Within r²SCAN, Zr₅Al₂C₃ [R3̄m, no. 166] is found to have an a-axis length of 3.329 Å and a cell parameter along the c axis of 51.75 Å.

Nitrogen incorporated on the oxygen sublattice (site 3 of 3) in HfSn₃O₈ [C2/m, no. 12] (1/16 substitution) was studied in LDA, where its a-axis length equals 9.526 Å, its b lattice parameter equals 6.404 Å, its cell parameter along the c axis equals 4.763 Å, its mean dopant–neighbour distance over the 3 closest atoms equals 2.090 Å and its ΔV/V (per-atom volumes) equals 0.972 %.

Calcium incorporated on the strontium sublattice in SrAl₄ [I4/mmm, no. 139] (1/5 substitution) was studied in optB88-vdW (remark: doubtful: it includes the strain energy of another functional's geometry), where its substitution energy equals 0.26 eV.

Within GGA-PBE, the (100) Mg₃F₂Br₄ surface [I4/mmm, no. 139] (t_film = 7.8 Å) is found to have an IP of 7.34 eV.